DFT results

- ivsite (HNa3O8S2): r²SCAN shear modulus 19.9 GPa, modulus of elasticity in tension 51.1 GPa, Poisson ratio (ν) 0.28, volumetric mass density 2.43 g/cm³, bulk modulus 38.2 GPa, universal elastic anisotropy (AU) 0.27
- Cl9Mg2MnTl3 (P-3m1): r2SCAN+U+rVV10 per-atom electron population of the occupied Tl(6s) states 2.0, centre of gravity of the occupied Tl 6s states with respect to the top of the valence band -3.03 eV, per-atom electron population of the occupied Tl(6p) states 0.7, per-atom electron population of the occupied Mn(3d) states 5.2, centre of gravity of the occupied Mn 3d states with respect to the top of the valence band -2.53 eV, per-atom electron population of the occupied Cl(3p) states 5.6
- Y2IrGa3 (Cm): r²SCAN R(450 nm) 47 %, R(550 nm) 51 %, R(633 nm) 54 %, R(650 nm) 54 %
- Cl7Li2Mn2 (C2/m): r2SCAN+U+rVV10 ΔEf -1.57 eV/atom
- CsF6K2Sb (R3): r²SCAN average electron effective mass 1.20 mₑ
- PtAuZn6 (R-3m): r²SCAN N(EF) including spin-orbit coupling 0.22 per eV per atom
- BiF5Ge (P1): r2SCAN + spin-orbit coupling spin splitting of the valence band 0.00 meV, spin splitting of the conduction band 260 meV, spin-splitting parameter α of the conduction band 0.94 eV Å
- CuNiO2 (C2/m): r2SCAN+U shifted to the HSE06 gap refractive index in the long-wavelength limit 2.34, high-frequency relative permittivity 5.46, RI at 589 nm 2.46, birefringence Δn at long wavelengths 0.390, optical birefringence at 589 nm 0.497, Abbe no. 13
- C5H5BrCuIN2 (P21/c): r2SCAN+rVV10 density of states effective mass for electrons 3.5 mₑ, effective density of states in the conduction band at 300 K 1.6e+20 per cm³, energy separation between the two lowest conduction bands 0.00 eV, hole effective mass 1.8 mₑ, hole density-of-states effective mass 5.5 mₑ, VB effective density of states at 300 K 3.3e+20 per cm³
- GaNb6Pt (I4/mmm): r²SCAN imaginary dielectric function ε2 (interband only) at 0.5 eV 111, imaginary dielectric function ε2 (interband only) at 0.75 eV 79, imaginary dielectric function ε2 (interband only) at 1 eV 54, imaginary dielectric function ε2 (interband only) at 1.25 eV 40, imaginary dielectric function ε2 (interband only) at 1.5 eV 35, imaginary dielectric function ε2 (interband only) at 2 eV 27
- Zr3RhPd2Zn3 (P-62m): r²SCAN shear modulus 40.5 GPa, modulus of elasticity in tension 111 GPa, Poisson ratio (ν) 0.37, volumetric mass density 8.54 g/cm³, bulk modulus 137 GPa, universal elastic anisotropy (AU) 0.64
- CuO3Pd (Cmmm): r2SCAN+U net spin moment 0.00 Bohr magnetons per atom
- Ba3CuNb2O9 (C2/m): r²SCAN computed Eg (direct) 1.04 eV
- Ca2Rh4ZnGe3 (P-4m2): r²SCAN R(450 nm) 53 %, R(550 nm) 57 %, R(633 nm) 60 %, R(650 nm) 60 %
- GeRu (Pnma): r²SCAN C11 333 GPa, C12 169 GPa, C13 180 GPa, C22 245 GPa, C23 115 GPa, C33 353 GPa
- C13H12N4O4 (P21): r2SCAN+rVV10 per-atom electron population of the occupied C(2p) states 2.8, centre of gravity of the occupied C 2p states with respect to the top of the valence band -4.80 eV, per-atom electron population of the occupied H(1s) states 0.7, centre of gravity of the occupied H 1s states with respect to the top of the valence band -5.48 eV, per-atom electron population of the occupied O(2p) states 4.4, centre of gravity of the occupied O 2p states with respect to the top of the valence band -3.63 eV